One H2 molecule in a-BN (sp²) was studied in rev-vdW-DF2 on r2SCAN+rVV10 geometries (remark: not checked against measurements; the glass is a bond-switching model; for the intact gas, which may also react with the glass; in some cells the gas reacts beyond the saddle), where its gas permeation barrier, taken as the maximum insertion energy along the easiest path through the glass with respect to the free gas (median of 5 supercells) equals 1.19 eV and its migration barrier from the lowest-energy site to the highest saddle point on the most favorable path through the glass, median across 5 simulation cells equals 1.38 eV.
One H2O molecule in fluorosilicate glass (SiOF) with 7% F (modelled as Si36F8O68) (at one cell's bottleneck, in a ring of 8 Si and 8 O atoms, centred 1.72 Å from the nearest atom of the undisturbed glass, closest contact H to F 1.91 Å) was studied in r2SCAN on r2SCAN+rVV10 geometries (remark: not checked against measurements; the glass is a bond-switching model), where its permeation barrier (highest point on the lowest-barrier path through the glass, relative to the free gas) equals 0.30 eV and its percolation barrier for diffusion through the glass, measured from the deepest site equals 0.67 eV.
Within r2SCAN on r2SCAN+rVV10 geometries, one He atom in amorphous silicon oxycarbide with 9% C and no H (modelled as Si42C10O64) (at one cell's bottleneck, in a ring of 6 Si, 1 C and 5 O atoms, centred 1.78 Å from the nearest atom of the undisturbed glass, closest contact He to O 2.16 Å) (remark: not checked against measurements; the glass is a bond-switching model) is found to have a permeation barrier (highest point on the lowest-barrier path through the glass, relative to the free gas) of 0.73 eV and a percolation barrier for diffusion through the glass, measured from the deepest site of 0.73 eV.
Within PBE0-D3(BJ) on r2SCAN+rVV10 geometries, one H2 molecule in glassy Si₂N₂O (at one cell's bottleneck, in a ring of 5 Si and 5 N atoms, centred 2.09 Å from the nearest atom of the undisturbed glass, closest contact H to O 2.21 Å) (remark: not checked against measurements; a learned potential made the glass) is found to have a permeation barrier (highest point on the lowest-barrier path through the glass, relative to the free gas) of 1.04 eV and a percolation barrier for diffusion through the glass, measured from the deepest site of 1.08 eV.